Simulation summary

Compound	Symmetry	Case	Functional	Remark	Result
Ti2VO4	Fdd2	(100) surface, 4.7 Å film	HSE06 hybrid DFT	doubtful	computed band gap 0.64 eV
LaCo2BP	I4mm	neutral B-on-P antisite, 25-atom cell	AM05	-	density of states within about 0.4 eV of the Fermi level 0.628 states/eV per atom